We ran transition-state theory on optB88-vdW//r2SCAN+rVV10 on MoCl5 adsorbed on a full inhibitor layer of aniline (bound by aniline + OH* → C6H6N* + H2O; 4.2 per nm²) on amorphous HfO₂ with 6.7×10¹⁴ OH/cm² (1.19 nm² supercell, gas pressure 10 Pa) (remark: not checked against measurements; one patch of a glass that a learned potential made; the adsorbed precursor is ionized, so this holds only at about one per cell; with estimated vibrations) and found that its log10 of the equilibrium fractional coverage by the intact molecule, ignoring reactions (400 °C) is -6.1.
When SiH3Cl adsorbed on amorphous SiO₂ with 4.1×10¹⁴ OH/cm² (1.45 nm² supercell, gas pressure 10 Pa) is calculated with transition-state theory on HSE06-D3(BJ)//r2SCAN+rVV10 (remark: not checked against measurements; one patch of a glass that a learned potential made; the slab has a lower form), the log10 of the equilibrium fractional coverage by the intact molecule, ignoring reactions (250 °C) is -5.7.
We ran transition-state theory on r2SCAN+rVV10 on MoOCl4 adsorbed on a full inhibitor layer of bis(dimethylamino)dimethylsilane (bound by SiMe2(NMe2)2 → SiC4H12N* + C2H6N*; 1.3 per nm²), less one molecule per cell, on bare W(110) slab (1.48 nm² supercell, gas pressure 10 Pa) (remark: not checked against measurements; with estimated vibrations) and found that its log10 of the equilibrium fractional coverage by the intact molecule, ignoring reactions (400 °C) is 0.0.
When dicarbonyl(cyclopentadienyl)cobalt adsorbed on a full inhibitor layer of (dimethylamino)trimethylsilane (bound by SiMe3(NMe2) → SiC5H14N* + ½ H2; 1.9 per nm²) on bare Ru(0001) slab (1.57 nm² supercell, gas pressure 10 Pa) is calculated with transition-state theory on optB88-vdW//r2SCAN+rVV10 (remark: not checked against measurements; it binds more strongly between the inhibitors; with estimated vibrations), the log10 of the equilibrium fractional coverage by the intact molecule, ignoring reactions (250 °C) is -9.2.
We ran transition-state theory on HSE06-D3(BJ)//r2SCAN+rVV10 on MoCl5 adsorbed on a full inhibitor layer of 1,2,4-triazole (bound by triazole + NH2* → C2H2N3* + NH3; 3.4 per nm²), less one molecule per cell, on a-Si₃N₄ surface bearing 4.3 NH₂ groups and 4.3 NH groups per nm² (1.16 nm² supercell, gas pressure 10 Pa) (remark: not checked against measurements; one patch of a glass that a learned potential made; the slab has a lower form; with estimated vibrations) and found that its log10 of the equilibrium fractional coverage by the intact molecule, ignoring reactions (400 °C) is -1.6.
We ran transition-state theory on HSE06-D3(BJ)//r2SCAN+rVV10 on Mo(CO)6 adsorbed on a full inhibitor layer of isopropanol (bound by iPrOH + OH* → C3H7O* + H2O; 3.6 per nm²), less one molecule per cell, on amorphous Al2O3 with 7.2 OH per nm² (1.11 nm² cell, gas at 10 Pa) (remark: not checked against measurements; one patch of a glass that a learned potential made; the slab has a lower form; with estimated vibrations) and found that its log10 of the equilibrium fractional coverage by the intact molecule, ignoring reactions (250 °C) is -6.7.
We ran transition-state theory on r2SCAN+rVV10 on pyridine adsorbed on TiN(111), with a full layer of O in the places of the next N, and H on one O in three (0.93 nm² cell, gas at 10 Pa) (remark: not checked against measurements) and found that its log10 of the equilibrium fractional coverage by the intact molecule, ignoring reactions (250 °C) is -4.9.